1. Sc4As3Te (Cmmm): r2SCAN volume 21.7 Å³ per atom